{"formula": "Sc₅Pt₂", "sg": "Ibam, orthorhombic", "xc": "DFT-r2SCAN", "400–700 nm absorption cross section per volume of a sphere in water in the small-particle limit [μm²/μm³]": 17, "700–1350 nm absorption cross section per volume of a sphere in water in the small-particle limit [μm²/μm³]": 5.3}
{"formula": "CaGaGe", "sg": "P63/mmc", "xc": "DFT-r2SCAN", "400–700 nm absorption cross section per volume of a sphere in water in the small-particle limit [μm²/μm³]": 13, "700–1350 nm absorption cross section per volume of a sphere in water in the small-particle limit [μm²/μm³]": 2.2}
{"formula": "Ba₃MgZn₂", "sg": "P4/mmm, tetragonal", "xc": "DFT-r2SCAN", "400–700 nm absorption cross section per volume of a sphere in water in the small-particle limit [μm²/μm³]": 34, "700–1350 nm absorption cross section per volume of a sphere in water in the small-particle limit [μm²/μm³]": 9.1}
{"formula": "Ca2Pt2Zn3", "sg": "C2/m", "xc": "DFT-r2SCAN", "400–700 nm absorption cross section per volume of a sphere in water in the small-particle limit [μm²/μm³]": 28, "700–1350 nm absorption cross section per volume of a sphere in water in the small-particle limit [μm²/μm³]": 5.2}
{"formula": "ZrNiZn11", "sg": "C2/m", "xc": "DFT-r2SCAN", "400–700 nm absorption cross section per volume of a sphere in water in the small-particle limit [μm²/μm³]": 12, "700–1350 nm absorption cross section per volume of a sphere in water in the small-particle limit [μm²/μm³]": 5.1}
{"formula": "MgFe₂", "sg": "P6₃/mmc, hexagonal", "xc": "DFT-r2SCAN", "400–700 nm absorption cross section per volume of a sphere in water in the small-particle limit [μm²/μm³]": 19, "700–1350 nm absorption cross section per volume of a sphere in water in the small-particle limit [μm²/μm³]": 5.6}
{"formula": "ordered Sc₂ZnIn₀.₅Ga₀.₅", "sg": "R3̄m, rhombohedral", "xc": "DFT-r2SCAN", "400–700 nm absorption cross section per volume of a sphere in water in the small-particle limit [μm²/μm³]": 15, "700–1350 nm absorption cross section per volume of a sphere in water in the small-particle limit [μm²/μm³]": 3.8}
{"formula": "Ta2VRu5", "sg": "Pbam", "xc": "DFT-r2SCAN", "400–700 nm absorption cross section per volume of a sphere in water in the small-particle limit [μm²/μm³]": 6.4, "700–1350 nm absorption cross section per volume of a sphere in water in the small-particle limit [μm²/μm³]": 3.3}
{"formula": "ordered Mg₀.₂Zn₀.₈Pd", "sg": "P4/mmm, tetragonal", "xc": "DFT-r2SCAN", "400–700 nm absorption cross section per volume of a sphere in water in the small-particle limit [μm²/μm³]": 26, "700–1350 nm absorption cross section per volume of a sphere in water in the small-particle limit [μm²/μm³]": 4.8}
{"formula": "SmNiGe2", "sg": "Cmcm", "xc": "DFT-r2SCAN", "400–700 nm absorption cross section per volume of a sphere in water in the small-particle limit [μm²/μm³]": 15, "700–1350 nm absorption cross section per volume of a sphere in water in the small-particle limit [μm²/μm³]": 6.7}
{"formula": "Li₆Ir₂Ga", "sg": "R3̄m, rhombohedral", "xc": "DFT-r2SCAN", "400–700 nm absorption cross section per volume of a sphere in water in the small-particle limit [μm²/μm³]": 16, "700–1350 nm absorption cross section per volume of a sphere in water in the small-particle limit [μm²/μm³]": 3.9}
{"formula": "CaZn₃", "sg": "Cmcm, orthorhombic", "xc": "DFT-r2SCAN", "400–700 nm absorption cross section per volume of a sphere in water in the small-particle limit [μm²/μm³]": 16, "700–1350 nm absorption cross section per volume of a sphere in water in the small-particle limit [μm²/μm³]": 4.9}
{"formula": "TiN (titanium mononitride)", "sg": "P6₃/mmc, hexagonal", "xc": "DFT-r2SCAN", "400–700 nm absorption cross section per volume of a sphere in water in the small-particle limit [μm²/μm³]": 33, "700–1350 nm absorption cross section per volume of a sphere in water in the small-particle limit [μm²/μm³]": 7.2}
{"formula": "Sc₃O₂N", "sg": "Immm, orthorhombic", "xc": "DFT-r2SCAN", "400–700 nm absorption cross section per volume of a sphere in water in the small-particle limit [μm²/μm³]": 73, "700–1350 nm absorption cross section per volume of a sphere in water in the small-particle limit [μm²/μm³]": 2.7}
{"formula": "Ag₄AuBi", "sg": "Pmma, orthorhombic", "xc": "DFT-r2SCAN", "400–700 nm absorption cross section per volume of a sphere in water in the small-particle limit [μm²/μm³]": 17, "700–1350 nm absorption cross section per volume of a sphere in water in the small-particle limit [μm²/μm³]": 3.1}
{"formula": "Zn3GaAl3", "sg": "P63/m", "xc": "DFT-r2SCAN", "400–700 nm absorption cross section per volume of a sphere in water in the small-particle limit [μm²/μm³]": 1.7, "700–1350 nm absorption cross section per volume of a sphere in water in the small-particle limit [μm²/μm³]": 0.45}
{"formula": "SrPtSn₂Si", "sg": "I4mm, tetragonal", "xc": "DFT-r2SCAN", "400–700 nm absorption cross section per volume of a sphere in water in the small-particle limit [μm²/μm³]": 12, "700–1350 nm absorption cross section per volume of a sphere in water in the small-particle limit [μm²/μm³]": 5.8}
{"formula": "Pd₃Pt₂Cu₄", "sg": "C2/m, monoclinic", "xc": "DFT-r2SCAN", "400–700 nm absorption cross section per volume of a sphere in water in the small-particle limit [μm²/μm³]": 17, "700–1350 nm absorption cross section per volume of a sphere in water in the small-particle limit [μm²/μm³]": 3.8}
{"formula": "SnGeTe3", "sg": "P-31m", "xc": "r²SCAN+rVV10", "400–700 nm absorption cross section per volume of a sphere in water in the small-particle limit [μm²/μm³]": 8.5, "700–1350 nm absorption cross section per volume of a sphere in water in the small-particle limit [μm²/μm³]": 3.9}
{"formula": "Ti₄TaMn₅", "sg": "P4/mmm, tetragonal", "xc": "DFT-r2SCAN", "400–700 nm absorption cross section per volume of a sphere in water in the small-particle limit [μm²/μm³]": 9.7, "700–1350 nm absorption cross section per volume of a sphere in water in the small-particle limit [μm²/μm³]": 5.5}
{"formula": "HfTeSe", "sg": "P3m1, trigonal", "xc": "r²SCAN+rVV10", "400–700 nm absorption cross section per volume of a sphere in water in the small-particle limit [μm²/μm³]": 19, "700–1350 nm absorption cross section per volume of a sphere in water in the small-particle limit [μm²/μm³]": 1.5}
{"formula": "Pd₇Bi₂SbAs₂", "sg": "I4/mmm, tetragonal", "xc": "DFT-r2SCAN", "400–700 nm absorption cross section per volume of a sphere in water in the small-particle limit [μm²/μm³]": 18, "700–1350 nm absorption cross section per volume of a sphere in water in the small-particle limit [μm²/μm³]": 3.8}
{"formula": "Hf₂ZrCo", "sg": "Pnma, orthorhombic", "xc": "DFT-r2SCAN", "400–700 nm absorption cross section per volume of a sphere in water in the small-particle limit [μm²/μm³]": 14, "700–1350 nm absorption cross section per volume of a sphere in water in the small-particle limit [μm²/μm³]": 4.3}
{"formula": "CaAl₂Si₂", "sg": "P6₃/mmc, hexagonal", "xc": "DFT-r2SCAN", "400–700 nm absorption cross section per volume of a sphere in water in the small-particle limit [μm²/μm³]": 5.3, "700–1350 nm absorption cross section per volume of a sphere in water in the small-particle limit [μm²/μm³]": 1.6}